Computed values

## RuBe3 (space group Pmma), (100) surface
r2SCAN meta-GGA results
remark: may be polar
surface energy: 2.53 J/m2

## AlMg2SbN4 (213) surface (space group I-4, No. 82)
r2SCAN meta-GGA results
remark: may be polar
surface energy: 2.17 J/m2